| Crystal | System | Method | Remark | Result |
|---|---|---|---|---|
| (0001) surface of β-Si3N4 covered by 6.0 NH2 and 6.0 NH per nm² | reaction N-Hf(NEtMe)3* + NH3 → N-Hf(NH2)(NEtMe)2* + HNEtMe (co-reactant's ligand exchange; following N-H* + Hf(NEtMe)4 → N-Hf(NEtMe)3* + HNEtMe; the grafted Hf is bonded to one NH and one NH2 of the surface), 1.50 nm² cell | HSE06-D3(BJ)//r2SCAN+rVV10 | not checked against measurements | binding energy before reaction (negative if bound) -0.71 eV; ΔE_rxn from the separated reactants to the separated products 0.03 eV; E_rxn at the most stable site found (separated products vs. separated reactants) -0.13 eV; reaction energy excluding product desorption (separated reactants to adsorbed products) 0.00 eV; desorption energy of the gas-phase product 0.03 eV |
| clean (110) surface of AlAs | reaction Zn(CH3)2(g) → ZnCH3* + CH3* (dissociative adsorption; ZnCH3 goes to the As atom and CH3 to the Al atom) at two bonded surface atoms (bare Al and bare As), 1.36 nm² cell | RPBE//r2SCAN+rVV10 | not checked against measurements | binding energy before reaction (negative if bound) -0.04 eV; reaction energy ΔE, separated reactants → product -0.53 eV |
| amorphous InGaZnO4 surface bearing 6.9 OH per square nanometre | etch step *In + *OH + HCl(g) → *In-Cl + H2O(g) (HCl turning OH into H2O, with its Cl going to In), 1.16 nm² cell | rev-vdW-DF2//r2SCAN+rVV10 | not checked against measurements; one patch of a glass that a learned potential made; the surface is metastable, as it has a lower form | initial-state adsorption energy E_ads (negative values indicate binding) -0.43 eV; ΔE_rxn (separated reactants → separated products) -0.97 eV; E(adsorbed products) − E(separated reactants) -1.42 eV; desorption energy of the volatile product 0.45 eV |
| amorphous SiO2 surface bearing 4.1 OH per square nanometre | etch step (*O)SiF3 + CF2(g) → SiF3-CF2-*O (CF2 inserting into the Si-O back bond; once the site has reacted with 2 HF), at a site where one Si atom starts bonded to F at 1.56, F at 1.57, F at 1.57, O at 1.60 Å, 1.45 nm² cell | ωB97M-V//r2SCAN+rVV10 | not checked against measurements; one patch of a glass that a learned potential made; one site of one small amorphous model; the surface is metastable, as it has a lower form | initial-state adsorption energy E_ads (negative values indicate binding) -0.39 eV; ΔE_rxn (separated reactants → product) -0.66 eV; product energy relative to the isolated reactants, at the most favourable site found -0.76 eV |
| clean (111) surface of aluminum | etch step HCl(g) → Cl (on 1 Al) + H (on 3 Al) (HCl breaking its H-Cl bond), 1.10 nm² cell | r2SCAN+rVV10 | not checked against measurements | initial-state adsorption energy E_ads (negative values indicate binding) -0.18 eV; ΔE_rxn (separated reactants → product) -1.15 eV |
| clean (110) surface of InP | reaction Zn(CH3)2(g) → ZnCH3* + CH3* (dissociative adsorption; ZnCH3 goes to the P atom and CH3 to the In atom) at two bonded surface atoms (bare In and bare P), 1.47 nm² cell | ωB97M-V//r2SCAN+rVV10 | not checked against measurements | binding energy before reaction (negative if bound) -0.95 eV; reaction energy ΔE, separated reactants → product -1.36 eV |
| otherwise H-covered Si(001)-2×1 with unrebonded SB steps | reaction Si2H6(g) → Si2H5* + H* (dissociative adsorption) at two neighbouring atoms of a step's edge (bare Si and bare Si), 4.73 nm² cell | rev-vdW-DF2//r2SCAN+rVV10 | not checked against measurements | binding energy before reaction (negative if bound) -0.39 eV; reaction energy ΔE, separated reactants → product -2.46 eV |
| otherwise H-covered 4H-SiC(0001) | reaction SiHCl3(g) → SiCl3* + H* (dissociative adsorption) at two neighbouring top atoms (bare Si and bare Si), 0.98 nm² cell | rev-vdW-DF2//r2SCAN+rVV10 | not checked against measurements; its electronic state is in doubt | binding energy before reaction (negative if bound) -0.34 eV; reaction energy ΔE, separated reactants → product -2.73 eV |
| clean Ge(001)-2×1 | reaction SiH3Cl(g) → SiH2Cl* + H* (dissociative adsorption) at the two atoms of one dimer (bare Ge and bare Ge), 2.56 nm² cell | r2SCAN+rVV10 | not checked against measurements | binding energy before reaction (negative if bound) -0.37 eV; reaction energy ΔE, separated reactants → product -1.64 eV |
| clean (111) surface of rhodium | etch step CHF3(g) → CHF2 (on 1 Rh) + F (on 1 Rh) (CHF3 breaking its C-F bond), 0.99 nm² cell | rev-vdW-DF2//r2SCAN+rVV10 | not checked against measurements; its electronic state is in doubt; r2SCAN+rVV10's magnetism here may be an artefact | initial-state adsorption energy E_ads (negative values indicate binding) -0.16 eV; ΔE_rxn (separated reactants → product) -0.11 eV |
| hydroxylated (-111) surface of monoclinic HfO2, bearing 2.3 terminal and 2.3 bridging OH groups per square nanometre | reaction O-H* + Si(OEt)4 → O-Si(OEt)3* + EtOH (first ligand exchange), 1.31 nm² cell | HSE06-D3(BJ)//r2SCAN+rVV10 | not checked against measurements | binding energy before reaction (negative if bound) -2.67 eV; ΔE_rxn from the separated reactants to the separated products -1.78 eV; E_rxn at the most stable site found (separated products vs. separated reactants) -2.49 eV; reaction energy excluding product desorption (separated reactants to adsorbed products) -2.68 eV; desorption energy of the gas-phase product 0.90 eV |
| Si0.5Ge0.5(001)-(2×1) with H background coverage around the reaction site | reaction SiHCl3(g) → SiHCl2* + Cl* (dissociative adsorption) at the two atoms of one dimer (bare Si and bare Si), 2.46 nm² cell | r2SCAN+rVV10 | not checked against measurements; one random arrangement of the alloy | binding energy before reaction (negative if bound) -0.40 eV; reaction energy ΔE, separated reactants → product -2.43 eV |
| clean Si(001)-(2×1) | reaction SiH4(g) → SiH3* + H* (dissociative adsorption; SiH3 goes to the Sb atom and H to the Si atom) at the two atoms of one dimer (bare Si and bare Sb), 2.36 nm² cell | rev-vdW-DF2//r2SCAN+rVV10 | not checked against measurements | binding energy before reaction (negative if bound) -0.28 eV; energy change from the separated reactants to the product, at the best site located -0.68 eV |
| clean (110) surface of GaAs | reaction SiH4(g) → SiH3* + H* (dissociative adsorption; SiH3 goes to the As atom and H to the Ga atom) at two bonded surface atoms (bare Ga and bare As), 1.35 nm² cell | HSE06-D3(BJ)//r2SCAN+rVV10 | not checked against measurements | binding energy before reaction (negative if bound) -0.47 eV; reaction energy ΔE, separated reactants → product -0.84 eV |
| (001) CuCl2 | ligand transfer Cl* + HCOOH → HCOO* + HCl, which hands HCOO to a top Cu atom (originally bonded to 4 Cl), 1.67 nm² cell | rev-vdW-DF2//r2SCAN+rVV10 | not checked against measurements; a lower magnetic state may exist; its electronic state is in doubt | initial-state adsorption energy E_ads (negative values indicate binding) -0.20 eV; ΔE_rxn (separated reactants → separated products) 0.76 eV; E(adsorbed products) − E(separated reactants) 0.56 eV; desorption energy of the volatile product 0.20 eV |
| GaF3(01-12) at its fivefold site | ligand transfer F* + Si(CH3)4 → CH3* + SiF(CH3)3, which hands CH3 to a top Ga atom (originally bonded to 5 F), 2.01 nm² cell | ωB97M-V//r2SCAN+rVV10 | not checked against measurements | initial-state adsorption energy E_ads (negative values indicate binding) -0.99 eV; ΔE_rxn (separated reactants → separated products) -0.12 eV; E(adsorbed products) − E(separated reactants) -1.63 eV; desorption energy of the volatile product 1.51 eV |
| bare TiN film surface, (100) orientation | reaction MoF6 → MoF5* + F* (dissociative adsorption), 1.16 nm² cell | RPBE//r2SCAN+rVV10 | not checked against measurements; its electronic state is in doubt | binding energy before reaction (negative if bound) -2.96 eV |
| bare Si0.75Ge0.25(001)-2×1 surface, epitaxially strained to silicon (−1.0%) | reaction SiH2Cl2(g) → SiHCl2* + H* (dissociative adsorption) at the two atoms of one dimer (bare Ge and bare Ge), 2.36 nm² cell | HSE06-D3(BJ)//r2SCAN+rVV10 | not checked against measurements; one random arrangement of the alloy | binding energy before reaction (negative if bound) -0.62 eV; reaction energy ΔE, separated reactants → product -1.96 eV |